Simulation summary

Within r2SCAN+rVV10, a surface O atom (bonded to Ta, and to Al of the adsorbate; 1.2 Å below the adsorbate-free surface's top heavy atom) beside the adsorbed product of the step O-H* + O-AlMe2* → (O)2AlMe* + CH4 (earlier: AlMe3 monomer binds at O-H and loses Me as CH4) on amorphous Ta₂O₅ with 4.7 OH groups/nm² (coverage 0.79 × 10¹⁴ cm⁻²) (remark: one small patch, and a learned potential made the glass; the surface is metastable, as it has a lower form; the product may have lower forms) is found to have an oxygen–tantalum bond length of 1.87 Å and a surface–adsorbate O–Al bond length of 1.75 Å.